Q: What does GGA-PBEsol give for Ta₄C₃ [R3̄m, no. 166] (lattice fixed to that of Hf₄C₃)?
A: The theoretical band gap is 0.00 eV.